First-principles data

We ran B1WC on Cd7Se6Te (R3m, rhombohedral) and found that its calculated smallest direct gap is 0.767 eV.